A complex of Ga-site Zn and Ga-site Zn in alpha-gallium nitride (q = -1, S = 1/2, approximate Cs symmetry) was studied in r2SCAN on HSE06 geometries, where its net spin on all the Ga atoms equals -0.01 electrons, its net spin on all the N atoms equals 0.93 electrons and its net spin on all the Zn atoms equals 0.08 electrons. A complex of a vacancy on the P sublattice and the H interstitial in zinc blende gallium phosphide [F-43m] (q = +1, S = 1/2, approximate Cs symmetry) was studied in PBEsol on HSE06 geometries (remark: this charge is never the stable one), where its net spin on all the Ga atoms equals 0.60 electrons, its net spin on all the H atoms equals 0.11 electrons and its net spin on all the P atoms equals 0.29 electrons. Within r2SCAN on HSE06 geometries, Ga-site Li in monoclinic gallium oxide (defect charge +1, S = 3/2, Ga position (4 × O, d_avg = 1.84 Å), ~Cs point symmetry) (remark: the ground state is unsure) is found to have a net spin on all the Ga atoms of -0.06 electrons, a net spin on all the Li atoms of -0.01 electrons and a net spin on all the O atoms of 3.07 electrons.